Simulation summary

DFT-r2SCAN gives SbGaS2Te in Imm2 (at 3 GPa) a longest Sb–neighbour distance in the first coordination sphere of 2.816 Å and a ΔV/V of -11.61 %.
PET-OMat-S (machine-learned potential) predicts that NaLiV2O6 in C2/c (+1% biaxial strain in the (001) plane) has a ΔE vs. the undeformed cell of 0.372 meV per atom and a mean biaxial stress (tension positive) of 0.394 GPa.
TPSS gives InGa2P3 in Imm2, orthorhombic (at a pressure of 8 GPa) a calculated minimum direct band gap of 1.675 eV.
DFT (LDA) gives SiGe3 in P-4m2, tetragonal ((001) biaxial strain, ε = +2.4%) (remark: without LO-TO splitting) an ω_max(Γ) of 390 cm^-1.
DFT-PBEsol gives PdAuBi8 in C222, orthorhombic (under uniaxial strain of -2.25% in the [010] direction, other dimensions fixed) a calculated band-gap energy of 0.0 eV.
r2SCAN+rVV10 predicts that Fe9PtNi2 in P4/mmm, tetragonal has a N(E) within ~0.4 eV of EF of 0.656 states/eV per atom, a spin polarization near EF of -60.43 % and a largest local magnetic moment (spin contribution) of 2.977 Bohr magnetons.
DFT-PBE predicts that Mg3Zn4O7 in R3m, rhombohedral ((11-20) biaxial strain, ε = +1%) has a reciprocal of the direction-averaged inverse hole effective mass of 0.745 m₀, a ΔE vs. the undeformed cell of 1.538 meV per atom and a mean biaxial stress (tension positive) of 2.163 GPa.
DFT-PBE gives B2 MgAg (at a pressure of 4 GPa) a N(E) within ~0.2 eV of EF of 0.266 states/eV per atom and a Fermi-surface average of vF of 13.38 10⁵ m/s.
DFT-PBEsol gives Ta2Ru2Ni3Si8 in R3m, rhombohedral ((0001) biaxial strain, ε = +0.5%) a calculated band-gap energy of 0.0 eV.
DFT-PBEsol predicts that Co2PtCu4 in R3m, rhombohedral ((0001) biaxial strain, ε = -3.6%) has a volume of 11 Å³/atom.
DFT (LDA) predicts that Ga2BAs3 in Imm2, orthorhombic ((010) biaxial strain, ε = -1%) has a volume of 19 Å³/atom.
DFT-r2SCAN predicts that MnPtTe2 in Pmma, orthorhombic (-1% uniaxial deformation along [100]) (remark: doubtful: it relaxed to a cell whose proportions differ from the given one's by over 8%) has a volume of 23 Å³/atom.
DFT-r2SCAN predicts that titanium dioxide-II in Pbcn, orthorhombic has a reciprocal of the direction-averaged inverse hole effective mass of 1.514 m₀. Experiment gives TiO2 (anatase, I41/amd) a hole mass of 0.8 m_e (298 K).
PET-OMat-S (machine-learned potential) predicts that Sc3Al2N5 in Immm, orthorhombic ((001) biaxial strain, ε = +1%) has a volume of 11 Å³/atom.
DFT (LDA) predicts that a freestanding sheet of Mg2SnBr6 (biaxial strain ε∥ = +3%) has a calculated band-gap energy of 2.8 eV.
DFT-PBEsol predicts that Ta2NbN3 in P-6, hexagonal ((0001) biaxial strain, ε = -0.5%) has a N(E) within ~0.2 eV of EF of 0.104 states/eV per atom, a ΔE vs. the undeformed cell of 1.313 meV per atom and a mean biaxial stress (tension positive) of -3.513 GPa.